Compound  Space group  Case  Functional  Remark  Heat of formation [eV per atom]  experimental value
NbVSe4  P2_1/c  ferromagnetically ordered  PBEsol  -  -0.65  -
CaCu5-type LaCu5  P6/mmm  -  PBE  doubtful: it includes the strain energy of another functional's geometry  -0.12  formation enthalpy = -75.7 kJ/mol (298 K)
Sn2CoMn  P6/mmm  -  PBEsol  -  -0.11  -
ordered LaCl1.5I1.5  Amm2  -  r²SCAN+D4  doubtful: it includes the strain energy of another functional's geometry  -2.39  -
ZnCu2SiO4  P-3m1  -  r²SCAN  doubtful: it includes the strain energy of another functional's geometry  -1.09  -
ScGe2SbTe5  P3m1  -  r²SCAN  doubtful: it includes the strain energy of another functional's geometry  -0.43  -
WTaZrC3  P-3m1  0% unlike-species pairs, P-3m1 ordering  PBEsol  -  -0.51  -
Al2B2N3P  P3m1  -  PET-MAD-S 1.6 (machine-learned potential)  doubtful: it includes the strain energy of another functional's geometry  -0.37  -
2H-SiC  P63mc  started as wurtzite  PBE  -  -0.27  SiC (β, cubic, F-43m): formation enthalpy = -65.3 kJ/mol (298 K)
GaAlNAs  P1  -  PBEsol  -  -0.32  -
Pb2SrBaO6  Cmmm  -  r²SCAN  -  -1.89  -
Li2TaNbO6  C2/m  -  MACE-MPA-0+D3(BJ) (machine-learned potential)  -  -2.72  -
ZnCu2MgO4  P3m1  -  SevenNet-0 (machine-learned potential)  -  -1.25  -
VTi2WO8  Pmmm  -  PBE  -  -2.55  -
W4Ti  C2/m  -  PBE  doubtful: it includes the strain energy of another functional's geometry  -0.05  -
AlGaIn2P4  P-42m  -  PBE  -  -0.36  -